Computed values

reaction cyclo[CH(SiI3)CHCHCHCH]* → cyclo[CH(SiI2)CHCHCHCH]* + I* on Mo/Si-terminated tetragonal MoSi2(110); rev-vdW-DF2 (remark: an earlier saddle may be higher); Si-I distance in the transition state (breaking bond) 3.38 Å; magnitude of the transition state's imaginary frequency (rigid slab) 31 cm-1; net Bader charge on the adsorbate in the transition state -0.79 e; zero-point correction to the forward barrier -0.02 eV
SiIN(C(CH3)(NCH(CH3)2))(CH(CH3)2)* → SiN(C(CH3)(NCH(CH3)2))(CH(CH3)2)* + I* on the Co/Si-terminated CoSi2(110) surface; rev-vdW-DF2 (remark: the barrier may be too low, as DFT didn't follow the whole path); Si-I distance in the transition state (breaking bond) 3.39 Å; magnitude of the transition state's imaginary frequency (rigid slab) 20 cm-1; net Bader charge on the adsorbate in the transition state -0.32 e; zero-point correction to the forward barrier -0.03 eV